DFT results

* (10-12)-oriented intermetallic LaScCu4 surface in P6/mmm: r2SCAN (remark: on (10−12), next to Cu and Sc) r2SCAN dissociative adsorption energy of CH4 (adjacent fragments) -0.29 eV
* (100)-oriented intermetallic SmNi4Sn2 surface in I4/mcm: r2SCAN (remark: on (100), C next to Sm, H to Ni) r2SCAN dissociative adsorption energy of CH4 (adjacent fragments) -0.65 eV
* cadmium phosphide CdP4 in P2_1/c, (100) surface plane: r2SCAN (remark: on (100), C next to Cd, H to P) r2SCAN dissociative adsorption energy of CH4 (adjacent fragments) 1.11 eV
* (0001)-oriented intermetallic Dy2PdZn16 surface in R3m: r2SCAN (remark: on the DyZn3 side of (0001), next to Dy and Zn) r2SCAN dissociative adsorption energy of CH4 (adjacent fragments) 0.01 eV
* KCuSn3 in I4mm, (101) surface: r2SCAN (remark: on the second side of (101), C next to Cu and K, H to Cu and Sn) r2SCAN dissociative adsorption energy of CH4 (adjacent fragments) 1.16 eV
* SmPtGa4 in Cmcm, (010) surface: r2SCAN (remark: on (010), next to Ga and Sm) r2SCAN dissociative adsorption energy of CH4 (adjacent fragments) 0.17 eV
* Sc4Sn2N in I4/mmm, (001) surface: r2SCAN (remark: on (001), C next to Sc, H to Sn) r2SCAN dissociative adsorption energy of CH4 (adjacent fragments) 1.46 eV
* (0001)-oriented intermetallic Tb3Fe2Ni7 surface in R-3m: r2SCAN (remark: on (0001), next to Ni and Tb) r2SCAN dissociative adsorption energy of CH4 (adjacent fragments) -0.87 eV
* (100)-oriented intermetallic Ta2MoIr surface in P4_2/mmc: r2SCAN (remark: on the Ta side of (100), C next to Ta, H to Ir) r2SCAN dissociative adsorption energy of CH4 (adjacent fragments) -0.61 eV
* zirconium nickel antimonide Zr3Ni3Sb4 in I-43d, (110) surface plane: r2SCAN (remark: on (110), nearest to Ni and Zr) r2SCAN dissociative adsorption energy of CH4 (adjacent fragments) -0.15 eV
* indium chromium selenide InCr4Se8 in F-43m, (100) surface plane: r2SCAN (remark: on (100), nearest to Cr and Se) r2SCAN dissociative adsorption energy of CH4 (adjacent fragments) 2.00 eV
* (10-14)-oriented BaCu2GeS4 surface in P3_121: r2SCAN (remark: on (10−14), C next to Ba and Cu, H to S) r2SCAN dissociative adsorption energy of CH4 (adjacent fragments) 0.93 eV